Computed values

| Crystal | System | Theory | GeCl₂ kinetic energy perpendicular to the surface at 386.46 fs [eV] | GeCl₂ kinetic energy perpendicular to the surface at 493.64 fs [eV] | GeCl₂ kinetic energy perpendicular to the surface at 605.27 fs [eV] |
|---|---|---|---|---|---|
| Cl-modified Ge(100) (12.5 Cl atoms/nm² added to the clean p(2×2) buckled-dimer surface) | recoil ejection of GeCl2 from the surface, one run with GeCl₂ recoiling as a unit at an initial 3.313 eV along the outward normal, bound to the surface by 2 Ge–Ge bonds, its Ge starting 1.46 Å below the uppermost atom, 1.28 nm² supercell at 0 K | r2SCAN molecular dynamics | 0.19 | 0.15 | 0.14 |